Simulation summary

oxygen vacancy (V_O) in the vicinity of the HfSiO4/Si(001) interface, d = 0.4 Å into a-HfSiO4 from interface #1, Si(001) (upper face)/HfSiO4, site CN = 1 (Hf) + 1 (Si) by HSE06 (remark: one site in one model; one charge is only metastable; a lower structure may be missing; this method missed its lab check) => transition level above valence band of amorphous HfSiO4 (+2/0) 2.73 eV, transition level below conduction band of amorphous HfSiO4 (+2/0) 3.17 eV